Crystal	Space group	Case	Functional	Remark	Result
reaction AlH(acac)* → Al(acac)* + H* on Al/Cu-terminated η2-CuAl(001) (axes b < c < a)	-	acac: acetylacetonate	harmonic transition-state theory on rev-vdW-DF2	this method missed its lab check on barriers	log10 of the rate constant of the forward reaction in s⁻¹ at 200 °C 1.7; log10 of the rate constant of the forward reaction in s⁻¹ at 300 °C 3.7; log10 of the rate constant of the forward reaction in s⁻¹ at 400 °C 5.2; log10 of the reverse reaction rate per site in s⁻¹ at unit coverages and 300 °C 8.2
uncovered (110) face of molybdenum	-	Cl atom (bonded to Ta) of intact adsorbed TaCl5, coverage 0.89 per nm²	r2SCAN ΔSCF on r2SCAN+rVV10 geometries	not checked against measurements; at best metastable, as a reacted form is lower	initial-state part of the Cl 2p3/2 shift (relative to Cl bonded to Ta in gaseous TaCl5, a mean over 5 such atoms, after adding the adsorbate-free surface's work function) -1.96 eV
indium zinc oxide (amorphous, 5 In per 1 Zn)	-	In atom (neighbours O at 2.01, 2.04, 2.18, 2.28 and 2.31 Å; nearest metal Zn at 3.06 Å; 2.42 Å from the defect) at an O vacancy (charge +2; the missing O was bonded to 3 In and 1 Zn; nearest metals Zn at 2.1 Å, In at 2.4 Å, In at 2.5 Å, In at 2.6 Å and In at 3.1 Å)	r2SCAN	not checked against measurements; a learned potential made the glass; without the cell's charged background, about 0.2 eV higher per unit of positive charge; with the core hole its sign may differ	ΔEB(In 1s, initial state) with respect to the pristine-film In average 0.32 eV; In 1s binding energy shift in the initial-state approximation, relative to the same atom without the defect 0.52 eV
the aqueous cleavage of the Zn-O bond of Zn(OH)(H2O)2-OSn(OH)3 (a cluster model of an oxide of In, Ga, Zn or Sn, such as IGZO or ITO) by water	-	3 further explicit waters, in pure water, hydrolysis	ωB97M-V/SMD//B3LYP-D4	this method missed its lab check; includes the metal's uptake of water; the metal may hold too few waters; forms with a further bridge, which can be much lower, were left out	Gibbs energy change ΔG for forming the prereaction complex from the separated reactants at 25 °C -102.5 kJ mol⁻¹; activation free energy ΔG‡ for breaking the Zn-O bond at 25 °C (referenced to infinitely separated reactants) -69.7 kJ mol⁻¹; free energy of the product complex with respect to the isolated reactants at 25 °C -70.3 kJ mol⁻¹
Ru2Al3	I4/mmm	tungsten diffusion by exchange with a vacancy, on Ru's site, paired with a vacancy of Ru	PBEsol on r2SCAN geometries	the same calculation in r2SCAN missed its lab check; an upper bound	extrinsic diffusion activation energy (fixed vacancy concentration) 3.07 eV
gaseous Ir(C2H5)(hfac)I(CO)2	-	hfac: hexafluoroacetylacetonate	ωB97X-D3(BJ)	-	dipole moment 4.39 D
indium zinc oxide (amorphous, 1 In per 3 Zn)	-	O atom (of a hydroxyl; neighbours Zn at 1.94 Å (which has 4 O), In at 2.06 Å (6 O); H at 0.999 Å; 1.0 Å from the defect) at interstitial H (charge +1; as a hydroxyl; nearest metals Zn at 2.3 Å, Zn at 2.5 Å, In at 2.6 Å, In at 2.9 Å and Zn at 2.9 Å)	r2SCAN	such values missed their lab check; a learned potential made the glass; includes a lasting rearrangement of the glass	nuclear quadrupole coupling constant C_Q of ¹⁷O -5.11 MHz; EFG tensor asymmetry 0.85
CH3CH2OH* → CH2CH2OH* + H* on Ru(0001) at a MeCp precoverage of 1.9 nm⁻²	-	1.59 nm² cell	harmonic transition-state theory on optB88-vdW//rev-vdW-DF2	the same calculation in rev-vdW-DF2 missed its lab check on clean surfaces' barriers	log10 of the rate constant of the forward reaction in s⁻¹ at 200 °C 2.7; log10 of the rate constant of the forward reaction in s⁻¹ at 300 °C 4.3; log10 of the rate constant of the forward reaction in s⁻¹ at 400 °C 5.5; log10 of the reverse reaction rate per site in s⁻¹ at unit coverages and 300 °C 3.8
C-type yttrium(III) oxide	-	(Ca_Y–N_O) defect complex, charge -1, spin 1/2, on the Y site with 6 O at a mean 2.28 Å, about C1 symmetry, nucleus: O with 4 Y at 2.26 to 2.31 Å, 3.0 Å from the atom with the most spin	r2SCAN on HSE06 geometries	in a test radical the isotropic part was over 25% off the all-electron value	a_iso(¹⁷O) -12.5 MHz; anisotropic ¹⁷O hyperfine coupling constant b (A∥ = a + 2b) -5.81 MHz
Ta(NMe2)5 adsorbed on aminated monoclinic HfO2(001), with 3.8 bridging NH2 and 3.8 bridging OH per nm²	-	coverage 0.95 per nm², intact	r2SCAN+rVV10	the surface is metastable, as it has a lower form	shortest adsorbate–surface H–Hf distance 2.69 Å; largest Δr(Ta–N) upon adsorption 0.023 Å; largest Δr(C–H) upon adsorption 0.010 Å
Si on C's site near the interface of nitrided SiO2 on the polar faces of 4H-SiC	-	3.1 Å into the 4H-SiC from interface 2, the C face, (000-1), of 4H-SiC against nitrided SiO2, at a site bonded to 4 Si	HISS	one site in one model; a metastable level in HSE06; the same calculation in HSE06 missed its lab check	trap energy ET − EV for the 0/-1 transition, with EV of 4H-SiC 3.55 eV; trap energy ET − EV for the -1/-2 transition, with EV of 4H-SiC 2.79 eV
gallium monophosphide	F-43m	substitutional Zn on the Ga site at the P-core 30° Shockley partial, Burgers vector 1/6⟨112⟩, line along ⟨110⟩, glide plane (111), core structure: glide set, with its core atoms paired along the line, one defect per 15.4 Å of line	HSE06 on r2SCAN geometries	the same calculation in r2SCAN missed its lab check in Si; includes the potential of a charged line, which depends on the cell	binding energy to the dislocation in charge state -1 (positive = attractive) 0.45 eV
zinc-blende boron nitride	-	(Be_B–v_B) defect complex, in its lowest form at each charge	HSE06	the pair may not be bound; not checked against measurements	Ω_rel for q = -1 with EF at the valence-band maximum 4.1 Å3; V_rel (q = -1, EF = CBM) 3.6 Å3; lowest (most negative or least positive) strain derivative of the formation energy among defect orientations, (001) biaxial tension, charge state -1, Fermi level at the valence band maximum -172 meV/%; (dE_f/dε_∥)_max over orientations, (001) biaxial strain, tension positive, q = -1, EF = E_VBM -138 meV/%; lowest slope of formation energy vs. tensile strain among defect orientations, uniaxial stress along [110], charge -1, Fermi level at the valence band maximum -88 meV/%; max. dE_f/dε over orientations (uniaxial stress ∥ [110], tensile ε > 0, q = -1, EF = E_VBM) -53 meV/%
indium gallium oxide (amorphous, 1 In per 1 Ga)	-	O atom (neighbours Ga at 1.93 Å (which has 3 O), Ga at 1.93 Å (6 O), In at 2.19 Å (6 O); 3.29 Å from the defect) at an O vacancy with one H 3.2 Å away (charge -1; as H on metal; the missing O was bonded to 3 In and 1 Ga; the metals nearest to the vacant site are Ga at 1.7 Å, In at 1.8 Å, In at 2.5 Å, Ga at 3.6 Å and Ga at 3.7 Å)	r2SCAN	not checked against measurements; a learned potential made the glass; metals trap two of the electrons, and in HSE06 such forms are almost never as stable as charge +1; without the cell's charged background, about 0.2 eV higher per unit of positive charge; with the core hole its sign may differ	ΔEB(O 1s, initial state) with respect to the pristine-film O average -0.46 eV; O 1s binding energy shift in the initial-state approximation, relative to the same atom without the defect -0.45 eV
adsorbate-free β-Si3N4(0001)	-	Hf atom (in C11H22HfN3; bonded to 3 N and 5 C, and to N of the surface) of reacted HfCp(NMe2)3 (split into C11H22HfN3 (on N and Si) and H (on N)), coverage 0.67 per nm²	r2SCAN ΔSCF on r2SCAN+rVV10 geometries	its lab check passed, but had no case like this; the surface is metastable, as it has a lower form; its calibration, in a metal, may not carry over; other products may be lower; less sure for a transition metal in a compound	binding energy Eb of the hafnium 4f7/2 level with respect to the vacuum level of the surface without adsorbates (calibrated to one measured line) 22.14 eV
IrCl(CO)3(ads) → IrCl(CO)2(ads) + CO(ads) on O-covered Ir(111), initial O coverage 7.8 atoms nm⁻²	-	1.03 nm² cell	rev-vdW-DF2	the layer rearranges into a higher form than its reference, and a lower one may exist	TS Ir···C distance (bond cleavage) 3.00 Å; modulus of the imaginary harmonic frequency of the transition structure on a rigid slab 78 cm⁻¹; Bader charge on the adsorbate in the transition state (net) 0.04 e; E_ZPE(TS) − E_ZPE(IS) -0.01 eV